First-principles data

Task: estimate the optB88-vdW//rev-vdW-DF2 result for the reaction Hf(N(CH3)2)(NH2)* → Hf(N(CH3)2)* + NH2* on Hf/N-terminated HfN(100) (remark: the same calculation in rev-vdW-DF2 missed its lab check; the program warned about an electronic state; the top lies below the separated reactants or products).
Answer: activation energy from the adsorbed reactant 1.35 eV

Task: estimate the r2SCAN+rVV10 result for a W atom (bonded to 6 F, and to Ru of the surface) of intact adsorbed WF6 on clean Ru(0001) (coverage 0.99 per nm²).
Answer: distance from W to its nearest bonded F neighbour 1.86 Å, largest bonded W–F distance 2.14 Å, r(W_ads–Ru_surf) 2.42 Å and vertical distance above the highest heavy atom of the adsorbate-free surface 2.3 Å

Task: estimate the PBEsol on HSE06 geometries result for a nearest-neighbor $\mathrm{C_{i}}$–$\mathrm{N_{i}}$ pair in elemental silicon (charge 0, spin 1/2, about Cs symmetry, nucleus: Si with 1 N at 1.74 Å, 1 C at 1.84 Å and 3 Si at 2.32 to 2.50 Å, 1.84 Å from the atom with the most spin, mean of 2 alike) (remark: the isotropic part lacks core polarization).
Answer: isotropic ²⁹Si hyperfine parameter A$_{iso}$ 16.6 MHz and anisotropic part b of the silicon-29 hyperfine interaction (where A∥ = a + 2b) -0.29 MHz

Task: estimate the transition-state theory on rev-vdW-DF2//r2SCAN+rVV10 result for the reaction [C4H7O]* + Ru(tmm)(CO)3 → [C4H7O]Ru(tmm)(CO)2* + CO (Ru(tmm)(CO)3 = tricarbonyl(trimethylenemethane)ruthenium) at a full inhibitor layer of butanal (bound by butanal → C4H7O* + ½ H2; 4.0 per nm²) on clean W(110) (1.48 nm² cell, gas at 10 Pa) (remark: not checked against measurements; from a constrained structure, not a true saddle; the final products' energy is unknown; with estimated vibrations).
Answer: log10(r$_{net}$ / s⁻¹) per site at 150 °C, competing reactions neglected -36.0, log10(r$_{net}$ / s⁻¹) per site at 250 °C, competing reactions neglected -29.8 and log10(r$_{net}$ / s⁻¹) per site at 350 °C, competing reactions neglected -25.5

Q: What does DD-PBE0 on HSE06 geometries give for a $\mathrm{N_{i}}$ center in monoclinic zirconium(IV) oxide (charge -2, spin 1/2, about C1 symmetry, nucleus: Zr with 7 O at 2.08 to 2.40 Å and 1 N at 2.12 Å, 2.12 Å from the atom with the most spin) (remark: this charge is never the stable one; the isotropic part lacks core polarization)?
A: The Zr-91 spin-dipolar hyperfine constant A$_{dip}$ (A∥ = A$_{iso}$ + 2A_dip) is 0.23 MHz.

Q: What does HSE06 give for a $\mathrm{Sn_{As}}$ center in diarsenic triselenide [C2/m, monoclinic] (on the 4i site with 6 Se neighbours at a mean 2.68 Å, with the pure elements as reservoirs) (remark: not checked against measurements)?
A: The ΔH$_f$ (E$_F$ = E$_{VBM}$ + E$_g$/2) is -0.63 eV, the thermodynamically stable charge state at E$_F$ = E$_{VBM}$ + E$_g$/2 is 1 e, the formation energy E$_f$ of the defect with charge +1 for a Fermi level at the top of the valence band is -1.14 eV and the formation energy E$_f$ of the defect with charge -1 for a Fermi level at the top of the valence band is 0.52 eV.

Q: What does r2SCAN give for an O atom (bonded to 4 In at 2.07 to 2.33 Å) in non-crystalline In$_2$O$_3$ (defect-free, quenched sample 1) (remark: such values missed their lab check; a learned potential made the glass)?
A: The ¹⁷O quadrupolar coupling constant C_Q is -2.05 MHz and the quadrupolar asymmetry parameter η$_Q$ is 0.55.

Task: estimate the ωB97M-V/SMD//B3LYP-D4 result for Si(OH)$_3$-OGe(OH)$_3$ + H2O (aqueous Si–O cleavage, SiGe oxide cluster model) (3 further explicit waters, in pure water, associative path) (remark: this method missed its lab check).
Answer: electronic energy of the third intermediate (an adduct) with respect to the isolated reactants -9.9 kJ/mol, electronic energy of the fourth transition state (Si–O bond breaking) with respect to the isolated reactants -3.0 kJ/mol and electronic energy of the post-reaction complex with respect to the separated reactants -47.0 kJ/mol

Task: estimate the rev-vdW-DF2//r2SCAN+rVV10 result for the reaction [C5H8O2]H* + RuO4 → [C5H8O2]ORuO2(OH)* at a full inhibitor layer of pivalic acid (bound by tBuCOOH + NH2* → C5H9O2* + NH3; 3.4 per nm²) on amorphous Si$_3$N$_4$ with 4.3×10¹⁴ cm⁻² NH$_2$ and 4.3×10¹⁴ cm⁻² NH (1.16 nm² cell) (remark: not checked against measurements; an unconfirmed saddle; its edge-sharing tetrahedra may be unusually reactive; its electronic state is in doubt; one patch of a glass that a learned potential made; the slab has a lower form).
Answer: E$_a$ from the adsorbed state 1.26 eV

Q: What does PBE0-D3(BJ)//ωB97X-D3(BJ) give for the gas-phase dissociative ionization e⁻ + Sn(SiMe3)Cl3 → Sn(SiMe3)Cl2⁺ + Cl + 2 e⁻ (remark: not checked against measurements)?
A: The thermochemical reaction threshold ΔE(0 K) is 10.64 eV.

Task: estimate the optB88-vdW//rev-vdW-DF2 result for N$_2$ surface species on an Al$_3$Ta(110) slab with aluminum termination (remark: the same calculation in rev-vdW-DF2 missed its lab check).
Answer: E$_{ad}$ (negative = bound) -0.14 eV and formation energy w.r.t. NH$_3$(g) + H$_2$(g) 1.40 eV

Task: estimate the LAK on r2SCAN geometries result for an O atom (bonded to 1 In and 2 Ga; 2.84 Å from the defect) at an O vacancy holding one H (charge -1; as H on metal; the missing O was bonded to 1 In, 1 Ga and 1 Zn; nearest metals In at 1.7 Å, Ga at 1.8 Å, Zn at 2.1 Å, Zn at 2.8 Å and Ga at 3.1 Å) in amorphous InGaZnO$_4$ quenched at 3 K/ps (remark: such values missed their lab check; a learned potential made the glass; metals trap two of the electrons, and in HSE06 such forms are almost never as stable as charge +1).
Answer: ¹⁷O quadrupolar coupling constant C_Q 3.65 MHz

Q: What does HSE06 give for an O vacancy with added F near the interface of amorphous Al2O3 on amorphous InGaZnO4 (5.1 Å into the amorphous Al2O3 from interface 1) (remark: one site in one model; shallow levels aren't counted)?
A: The Fermi-level-independent charge state in the band gap of amorphous InGaZnO$_4$ is 1 e.

Task: estimate the HSE06-D3(BJ)//r2SCAN+rVV10 result for the etch step (*O)2SiF2 + HF(g) + H2O(g) → (*O)SiF3 + *OH + H2O(g) (HF breaking the Si-O back bond, with H2O as the proton's relay) on hydroxylated low-quartz SiO$_2$(0001) with 9.7 geminal Si-OH per nm² (1.44 nm² cell) (remark: r2SCAN+rVV10 missed its lab check on barriers; a higher saddle may lie on the way; a lower path may exist; the saddle covers only a later part of the step; the saddle covers only part of the step).
Answer: reverse activation energy from the adsorbed products 0.55 eV

Q: What does r2SCAN+rVV10 give for the reaction SiH2(g) → SiH2* (addition to dangling bonds; the Si atom bridges the two sites) at neighbouring atoms of two dimers in one row (bare Ge and bare Ge) on 2×1-reconstructed clean Ge(001) (2.56 nm² cell) (remark: this method missed its lab check on barriers; no saddle was found)?
A: The ΔE‡ (from the start of the path) is 0.00 eV.

Q: What does rev-vdW-DF2 give for pseudomorphic Re/Ag(100) (remark: the same calculation in r2SCAN+rVV10 missed its lab check on wetting)?
A: The energy per atom to add ML 1, referenced to strain-free bulk metal (negative if wetting) is 2.97 eV, the layer 2 addition energy per atom, relative to the equilibrium bulk metal is -0.95 eV, the layer 3 addition energy per atom, relative to the equilibrium bulk metal is 0.77 eV, the change in surface free energy from the first ML at 0 K, with the metal chemical potential set to the bulk metal is 5.63 J m⁻², the monolayer binding energy per adatom, relative to atoms in vacuum, for the first ML (> 0 if bound) is 5.12 eV and the burial energy per atom of the first monolayer, below the substrate's top layer is -0.88 eV.

Q: What does RPBE at r2SCAN's lattice give for a $\mathrm{F_{C}}$ center in 4H-carborundum [P6$_3$mc, hexagonal] (4H polytype, charge +1, Cs symmetry)?
A: The ⟨d(F–Si)⟩ over 2 Si neighbors of the defect F is 1.817 Å.

Task: estimate the HSE06 result for a $\mathrm{Ru_{i}}$ center in cubic strontium titanium trioxide (remark: a lower state may be missing; a further charge may be stable; this method missed its lab check).
Answer: maximum stable charge state 4 e and lowest value of q among the stable charge states 0.00 e

Task: estimate the r2SCAN-D4//ωB97M-V result for the gas-phase reaction RhCl(PF3)2 + H2 → RhH(PF3)2 + HCl (remark: not checked against measurements; the saddle lies below the separated products; oxidative addition wasn't searched).
Answer: ΔH^‡ at 298 K for one step, referenced to isolated reactants 19.2 kJ/mol

Task: estimate the PBE0-D3(BJ) on r2SCAN+rVV10 geometries result for the reaction Si-N + HBr → Si-Br + H-N of one molecule with one Si-N bond in hydrogenated silicon nitride glass (SiN:H, H atomic fraction 20%) represented by Si$_{44}$N$_{62}$H$_{26}$ (lowest found in a search over such bonds) (remark: the same calculation in r2SCAN+rVV10 missed its lab check on reaction energies; the glass is a bond-switching model; includes a lasting rearrangement of the glass).
Answer: reaction energy relative to the gas-phase molecule and the pristine glass (negative = exothermic) -1.52 eV

Task: estimate the optB88-vdW//rev-vdW-DF2 result for the elementary step *NH$_3$ + *I → *NH$_2$ + *HI on the Si-terminated (011) surface of IrSi (b < a < c setting) (remark: not checked against measurements).
Answer: reaction energy for separately adsorbed reactants and products 1.29 eV

Q: What does r2SCAN give for a Zn atom (bonded to 4 O at 1.96 to 2.10 Å) in In-Ga-Zn oxide (amorphous, 3:1:2 metal atomic ratio) (defect-free, quenched sample 4) (remark: such values missed their lab check; a learned potential made the glass)?
A: The ⁶⁷Zn quadrupole coupling constant (C_Q) is -22.4 MHz and the quadrupolar asymmetry parameter η$_Q$ is 0.74.

Task: estimate the RPBE ΔSCF on r2SCAN+rVV10 geometries result for a surface Ta atom (bonded to H and 10 Ta, and to Cl of the adsorbate; 0.1 Å above the adsorbate-free surface's top heavy atom) beside reacted HCl (split into Cl (on Ta) and H (on Ta)) on bare Ta(110) (coverage 0.81 per nm²) (remark: other products may be lower).
Answer: tantalum 4f7/2 electron binding energy below the Fermi level after calibration against a single experimental peak 22.15 eV and ΔBE(Ta 4f7/2) vs. the substrate peak 0.58 eV

Task: estimate the HSE06 result for a nearest-neighbor $\mathrm{B_{Si}}$–$\mathrm{V_{Si}}$ pair in zinc-blende Si$_{0.5}$Ge$_{0.5}$ (an ordered alloy, charge -1, spin 1, about Cs symmetry, nucleus: Si with 4 Ge at 2.40 to 2.43 Å, 5.74 Å from the atom with the most spin, mean of 2 alike) (remark: the isotropic part lacks core polarization).
Answer: isotropic ²⁹Si hyperfine parameter A$_{iso}$ -13.4 MHz and anisotropic part b of the silicon-29 hyperfine interaction (where A∥ = a + 2b) -3.18 MHz

Q: What does harmonic transition-state theory on optB88-vdW//rev-vdW-DF2 give for F–H bond cleavage in adsorbed HF on Ir(111), leaving F* and H* (remark: the same calculation in rev-vdW-DF2 missed its lab check on barriers)?
A: The log10(k$_f$/s⁻¹) at 200 °C is 6.7, the log10(k$_f$/s⁻¹) at 300 °C is 7.5, the log10(k$_f$/s⁻¹) at 400 °C is 8.0, the log10 k$_b$ (s⁻¹ per site, unit coverages) at 300 °C is 7.8 and the log10 of the reactive sticking probability at 300 °C is -4.4.

Task: estimate the ωB97M-V//ωB97X-D3(BJ) result for gas-phase dissociative attachment (e + GaCl(PH$_3$) → PH$_3$ + GaCl⁻) (remark: not checked against measurements).
Answer: thermochemical reaction threshold ΔE(0 K) -0.04 eV

Q: What does HSE06 give for oxygen vacancy with 2 incorporated fluorine atoms near the interface of amorphous HfO$_2$ on amorphous InGa$_3$Zn$_2$O$_8$ (2.0 Å into the amorphous HfO2 from interface 1) (remark: one site in one model; a metastable level; the glass itself may hold the carrier; includes a wider rearrangement of the stack; this method missed its lab check)?
A: The (+2/+1) charge transition level above the VBM of amorphous InGa$_3$Zn$_2$O$_8$ is 2.05 eV.

Q: What does r2SCAN+rVV10 give for the ligand transfer F* + SiCl2(CH3)2 → Cl* + SiFCl(CH3)2, which hands Cl to a top Y atom (originally bonded to 8 F) on YF$_3$ (010) (1.66 nm² cell) (remark: the saddle covers only a later part of the step)?
A: The zero-point vibrational energy correction to the barrier from the adsorbed state is 0.01 eV and the ZPE correction to the transition-state energy (vs. separated reactants) is 0.03 eV.

Task: estimate the vdW-DF2 result for SiHMe3 adsorbed on bare Cu(111) (coverage 1.14 per nm², intact) (remark: the same calculation in r2SCAN+rVV10 missed its lab check).
Answer: energy of adsorption, negative when adsorption is favorable -0.40 eV

Task: estimate the LAK result for C40 niobium disilicide (r2SCAN structure).
Answer: ρ₀λ product along a (constant mean free path approximation) 20.0 ×10⁻¹⁶ Ω m², ρ₀λ product along c (constant mean free path approximation) 20.5 ×10⁻¹⁶ Ω m² and ρλ product (constant mean free path, from the direction-averaged conductivity) 20.2 ×10⁻¹⁶ Ω m²

Q: What does PBE0-D3(BJ)/SMD//B3LYP-D4 with 12 explicit outer waters give for the solution equilibrium F^- + [CrF$_5$(H$_2$O)]^2- <=> [CrF$_6$]^3- + H$_2$O with water as the solvent (remark: the same calculation in ωB97M-V/SMD missed its lab check; the method's mean absolute error on like measurements is 2.2 log units)?
A: The log10 of the stability constant at 25 °C is -2.1.

Q: What does r2SCAN+rVV10 give for the reaction MoO2Br2 → MoO2Br2* (between the inhibitors) at a full inhibitor layer of bis(dimethylamino)dimethylsilane (bound by SiMe2(NMe2)2 → SiC6H17N2* + ½ H2; 2.0 per nm²) on clean Mo(110) (1.54 nm² cell) (remark: not checked against measurements; the inhibitors move aside, over an unknown barrier; the top may be a constrained point on the way into the layer)?
A: The ΔE$_{TS}$ (vs. separated reactants) is -1.43 eV.